{"compound": "monoclinic Cu2In4Se7", "space_group": "No. 5", "method": "r²SCAN+rVV10", "density [g/cm³]": 5.62, "energy above competing phases [meV/atom]": -3, "cohesive energy [eV/atom]": 3.50}
{"compound": "MoSi12As6", "space_group": "R-3", "system": "no spin", "method": "DFT-r2SCAN", "density [g/cm³]": 3.62, "cohesive energy [eV/atom]": 3.99, "states at Fermi level [per eV per atom]": 0.119}
{"compound": "tetragonal AgCd2AlTe4", "space_group": "No. 82", "method": "DFT-r2SCAN", "density [g/cm³]": 5.49, "energy above competing phases [meV/atom]": 5, "cohesive energy [eV/atom]": 2.71}
{"compound": "trigonal Sc4CON2", "space_group": "No. 164", "method": "DFT-PBEsol", "density [g/cm³]": 4.29, "energy above competing phases [meV/atom]": 44, "states at Fermi level [per eV per atom]": 0.16}
{"compound": "monoclinic Ti2NbO6", "space_group": "No. 12", "method": "r²SCAN+U", "density [g/cm³]": 4.82, "energy above competing phases [meV/atom]": 25, "states at Fermi level [per eV per atom]": 0.19}
{"compound": "cubic Co3Ge4Si3", "space_group": "No. 229", "method": "DFT-r2SCAN", "density [g/cm³]": 6.73, "energy above competing phases [meV/atom]": 282, "cohesive energy [eV/atom]": 4.38, "states at Fermi level [per eV per atom]": 0.05}
{"compound": "orthorhombic InSbSe", "space_group": "No. 62", "method": "r²SCAN+rVV10", "density [g/cm³]": 5.92, "energy above competing phases [meV/atom]": -20, "cohesive energy [eV/atom]": 3.17}
{"compound": "tetragonal ZnGa2SnP4", "space_group": "No. 111", "method": "DFT-r2SCAN", "density [g/cm³]": 4.34, "energy above competing phases [meV/atom]": 8, "cohesive energy [eV/atom]": 3.39}
{"compound": "ScTaN2", "space_group": "P63/mmc", "method": "DFT-r2SCAN", "density [g/cm³]": 9.83, "cohesive energy [eV/atom]": 7.26, "states at Fermi level [per eV per atom]": 0.007}
{"compound": "InSnTaO6", "space_group": "P312", "method": "DFT-r2SCAN", "density [g/cm³]": 7.96, "energy above competing phases [meV/atom]": 125, "cohesive energy [eV/atom]": 5.66}
{"compound": "hexagonal BiTaSe2", "space_group": "No. 187", "method": "r²SCAN+rVV10", "density [g/cm³]": 9.51, "energy above competing phases [meV/atom]": 34, "cohesive energy [eV/atom]": 4.74, "states at Fermi level [per eV per atom]": 0.28}
{"compound": "Li2Bi2O5", "space_group": "C2/m", "method": "DFT-r2SCAN", "density [g/cm³]": 6.67, "energy above competing phases [meV/atom]": 103, "cohesive energy [eV/atom]": 3.81, "states at Fermi level [per eV per atom]": 0.05}
{"compound": "tetragonal CuZn2GaS4", "space_group": "No. 121", "method": "DFT-r2SCAN", "density [g/cm³]": 4.27, "energy above competing phases [meV/atom]": 3, "cohesive energy [eV/atom]": 3.53}
{"compound": "orthorhombic Cs2MgCd2Te4", "space_group": "No. 62", "method": "r²SCAN+rVV10", "density [g/cm³]": 4.96, "energy above competing phases [meV/atom]": 17, "cohesive energy [eV/atom]": 2.76}
{"compound": "orthorhombic GeSeS", "space_group": "No. 24", "method": "r²SCAN+rVV10", "density [g/cm³]": 4.04, "energy above competing phases [meV/atom]": 4, "cohesive energy [eV/atom]": 3.63, "measured": "GeSeS (β): density = 3.6 g/cm³ (phase obtained by shock compression)"}
{"compound": "Li3LuAt6", "space_group": "C2/m", "method": "r²SCAN+rVV10", "density [g/cm³]": 6.80, "energy above competing phases [meV/atom]": 21}
{"compound": "rock-salt VC", "method": "DFT-r2SCAN", "density [g/cm³]": 5.87, "cohesive energy [eV/atom]": 6.68, "states at Fermi level [per eV per atom]": 0.537, "measured": "density = 5.8 g/cm³ (NaCl type, X-ray density), cohesive energy = 6.865 eV per atom (NaCl-type)"}
{"compound": "Rb2O2", "space_group": "Immm", "method": "DFT-r2SCAN", "density [g/cm³]": 3.80, "energy above competing phases [meV/atom]": -94, "cohesive energy [eV/atom]": 2.91, "measured": "density = 3.65 g/cm³ (273 K)"}
{"compound": "tetragonal scheelite BiVO4", "method": "DFT-r2SCAN", "density [g/cm³]": 7.06, "energy above competing phases [meV/atom]": -61, "cohesive energy [eV/atom]": 5.17, "measured": "BiVO4 (pucherite, Pbcn): density = 6.57 g/cm³"}
{"compound": "cubic Au3TaSe4", "space_group": "No. 215", "method": "r²SCAN+rVV10", "density [g/cm³]": 8.31, "energy above competing phases [meV/atom]": 112, "cohesive energy [eV/atom]": 4.11}
{"compound": "cubic Ce3N4", "space_group": "No. 220", "system": "without spin polarization", "method": "DFT-r2SCAN", "density [g/cm³]": 7.77, "cohesive energy [eV/atom]": 5.94}
{"compound": "ZnAlON", "space_group": "Pna21", "method": "DFT-r2SCAN", "density [g/cm³]": 4.59, "energy above competing phases [meV/atom]": -11, "cohesive energy [eV/atom]": 4.87}
{"compound": "triclinic Pb3MoO6", "space_group": "No. 2", "method": "DFT-r2SCAN", "density [g/cm³]": 7.41, "energy above competing phases [meV/atom]": 12, "cohesive energy [eV/atom]": 4.79}
{"compound": "KV4O10F", "space_group": "Cmc21", "method": "DFT-r2SCAN", "density [g/cm³]": 2.91, "energy above competing phases [meV/atom]": 32, "cohesive energy [eV/atom]": 5.59}